Computed values

When cubic Ti3Cu (Fm-3m, cubic) is calculated with r²SCAN+SOC (remark: doubtful: the cells may be in different spin or electronic states, so their differences needn't come from the stated change), the density of states within about 0.2 eV of the Fermi level is 0.857 states/eV per atom.

When tetragonal WCu2Ni (P4/mmm, tetragonal) (keeping the WRu2Ni lattice) is calculated with SOGGA, the density of states within about 0.2 eV of the Fermi level is 1.297 states/eV per atom, the mean Fermi velocity is 2.072 10⁵ m/s, the spin polarisation near the Fermi level is -23.39 % and the largest spin moment on one atom is 0.850 μB.

When trigonal Y2Pt3PdZn2 (P3m1, trigonal) is calculated with AM05, the density of states within about 0.2 eV of the Fermi level is 0.394 states/eV per atom.

When 1T-SiTe2 (P-3m1) (+2.4% biaxial strain in the (0001) plane, other dimensions held) is calculated with r²SCAN, the density of states within about 0.2 eV of the Fermi level is 0.447 states/eV per atom and the mean Fermi velocity is 4.114 10⁵ m/s.

When tetragonal Sr3Zn (P4/mmm, tetragonal) is calculated with HSE06, the density of states within about 0.2 eV of the Fermi level is 0.693 states/eV per atom and the mean Fermi velocity is 4.276 10⁵ m/s.

When tetragonal TaNb3Se2 (P4mm, tetragonal) ((001)-plane biaxial strain: +3%) is calculated with vdW-DF-cx, the density of states within about 0.2 eV of the Fermi level is 0.539 states/eV per atom, the energy relative to the unstrained cell is 35.17 meV/atom and the mean in-plane stress, positive in tension is 9.715 GPa.

When trigonal Cu2HfP2 (P-3m1, trigonal) is calculated with LAK, the density of states within about 0.2 eV of the Fermi level is 0.093 states/eV per atom.

We ran HISS on tetragonal ZnSn4SeTe4 (I4mm, tetragonal) and found that its density of states within about 0.2 eV of the Fermi level is 0.036 states/eV per atom.

We ran HSE06 on orthorhombic AgPdO2 (Pmmm, orthorhombic) and found that its density of states within about 0.2 eV of the Fermi level is 0.212 states/eV per atom and its mean Fermi velocity is 5.344 10⁵ m/s.

When orthorhombic HfZrP2S2 (Imm2, orthorhombic) (keeping the HfZrAs2S2 lattice) is calculated with v2-sregTM, the density of states within about 0.2 eV of the Fermi level is 0.169 states/eV per atom.

We ran r²SCAN+rVV10 on rhombohedral SnGeIn2S5 (R3m, rhombohedral) and found that its density of states within about 0.2 eV of the Fermi level is 0.166 states/eV per atom, its shear modulus (Hill average) is 17.03 GPa, its Young's modulus (Hill average) is 43.90 GPa, its elastic constant C11 is 91.92 GPa, its elastic constant C12 is 46.70 GPa and its elastic constant C13 is 22.47 GPa.

We ran WC on cubic MgScCuZn (F-43m, cubic) and found that its density of states within about 0.2 eV of the Fermi level is 0.533 states/eV per atom and its mean Fermi velocity is 5.356 10⁵ m/s.

When cubic ZrRuCoAl (F-43m, cubic) is calculated with PBEsol+SOC, the density of states within about 0.2 eV of the Fermi level is 0.164 states/eV per atom.

When trigonal Hf2ZrSe4Te2 (P3m1, trigonal) is calculated with r²SCAN, the density of states within about 0.2 eV of the Fermi level is 0.138 states/eV per atom.

We ran r²SCAN+rVV10 on ZrWPtS6 (P3m1) and found that its density of states within about 0.2 eV of the Fermi level is 0.195 states/eV per atom.

We ran HSEsol on ReIr5 (Cmmm) (+1.5% biaxial strain in the (001) plane) and found that its density of states within about 0.2 eV of the Fermi level is 0.575 states/eV per atom, its energy relative to the unstrained cell is 14.52 meV/atom and its mean in-plane stress, positive in tension is 10.90 GPa.

When orthorhombic Y2HfTi3Ir4 (C222, orthorhombic) (+1.6% strain along the [100] axis, no transverse cell relaxation) is calculated with r²SCAN+SOC, the density of states within about 0.2 eV of the Fermi level is 0.900 states/eV per atom, the energy relative to the unstrained cell is 3.267 meV/atom and the uniaxial stress, positive in tension is 3.304 GPa.

When TaBTe (R-3m) is calculated with r²SCAN, the density of states within about 0.2 eV of the Fermi level is 0.152 states/eV per atom.

We ran PBEsol on HfNi2Si2 (I4/mmm) and found that its density of states within about 0.2 eV of the Fermi level is 0.528 states/eV per atom.

We ran r²SCAN on Heusler TiRu2Al (Fm-3m) and found that its density of states within about 0.2 eV of the Fermi level is 0.881 states/eV per atom, its mean Fermi velocity is 3.471 10⁵ m/s, its Drude plasma energy (mean over directions) is 4.880 eV and its resistivity times mean free path, ρλ (mean over directions) is 8.260 10⁻¹⁶ Ω m².

When fluorite-type AuIn2 ((110)-plane biaxial strain: -0.5%) is calculated with r²SCAN, the density of states within about 0.2 eV of the Fermi level is 0.331 states/eV per atom, the mean Fermi velocity is 12.07 10⁵ m/s, the energy relative to the unstrained cell is 0.039 meV/atom and the mean in-plane stress, positive in tension is -0.236 GPa.

When rhombohedral LaZrAs2 (R-3m, rhombohedral) is calculated with rMS-RPBEl, the density of states within about 0.2 eV of the Fermi level is 0.432 states/eV per atom and the mean Fermi velocity is 5.657 10⁵ m/s.

We ran PBEsol on tetragonal MoNi6Zn (P4/mmm, tetragonal) (keeping the MoPd6Zn lattice) (remark: doubtful: the average over energy may be far from the value at the Fermi level itself, and can even change the other way) and found that its density of states within about 0.2 eV of the Fermi level is 0.689 states/eV per atom.

We ran WC on cubic ReO3 and found that its density of states within about 0.2 eV of the Fermi level is 0.212 states/eV per atom and its mean Fermi velocity is 8.962 10⁵ m/s.

When orthorhombic Zr3Ti3Te4 (Amm2, orthorhombic) (ε_[100] = +1%, uniaxial) is calculated with r²SCAN+D3(BJ) (remark: doubtful), the density of states within about 0.2 eV of the Fermi level is 0.458 states/eV per atom.

When ZrAuCu4 (F-43m) (-0.8% biaxial strain in the (111) plane) is calculated with HSE06, the density of states within about 0.2 eV of the Fermi level is 0.412 states/eV per atom, the energy relative to the unstrained cell is 1.632 meV/atom and the mean in-plane stress, positive in tension is -2.332 GPa.

When monoclinic La2Rh2Ag (P2/m, monoclinic) ((001)-plane biaxial strain: +1.2%) is calculated with PBEsol (remark: doubtful: it relaxed to a cell whose proportions differ from the given one's by over 8%), the density of states within about 0.2 eV of the Fermi level is 0.677 states/eV per atom, the energy relative to the unstrained cell is 2.887 meV/atom and the mean in-plane stress, positive in tension is 1.594 GPa.

We ran OFR2 on TiMo2 (Cmme) and found that its density of states within about 0.2 eV of the Fermi level is 1.215 states/eV per atom.

We ran HSEsol+SOC on SrIn4Bi2 (C2/m) and found that its density of states within about 0.2 eV of the Fermi level is 0.449 states/eV per atom.

We ran HSE06 on cubic HfFe5 (F-43m, cubic) and found that its density of states within about 0.2 eV of the Fermi level is 0.190 states/eV per atom, its spin polarisation near the Fermi level is 33.49 % and its largest spin moment on one atom is 3.165 μB.

We ran HSE06 on tetragonal Hf3VC4 (I4/mmm, tetragonal) (keeping the Hf3TaC4 lattice) and found that its density of states within about 0.2 eV of the Fermi level is 0.253 states/eV per atom.

When tetragonal TiPtNi2 (P4/mmm, tetragonal) is calculated with PBEsol, the density of states within about 0.2 eV of the Fermi level is 0.310 states/eV per atom, the mean Fermi velocity is 2.466 10⁵ m/s, the shear modulus (Hill average) is 120.8 GPa, the Young's modulus (Hill average) is 309.0 GPa, the elastic constant C11 is 358.1 GPa and the elastic constant C12 is 175.9 GPa.